Compound, System, Method, Remark, "Solute-induced change in the work of separation per solute atom in the Rice-Wang model, solute staying where cleavage leaves it (negative = embrittling) [eV]"
B at the Σ7 (321)/[1̄11] symmetric tilt GB in bcc Mo, one solute atom per 0.93 nm², PBEsol, only its sign in r2SCAN was checked against measurements, 0.82